DFT results

Q: What does PBE+U give for MnAgLiO$_2$ (No. 15)?
A: The volume is 12.8 Å³ per atom.

Task: estimate the DFT (PBE) result for Al3B5C (Amm2).
Answer: lattice constant a 3.499 Å, lattice constant b 2.930 Å, lattice constant c 15.26 Å, density 3.121 g/cm³ and mean distance to the nearest neighbour 1.914 Å